Calculated properties

## SnPdIn₂ (P3m1)
SevenNet-l3i5 (machine-learned potential) results
volume per atom: 24 Å3/atom

## CsCl-type cesium iodide, at 8 GPa
GGA-PBEsol results
remark: doubtful
harmonic average of the effective mass of holes over crystal directions: 0.574 m₀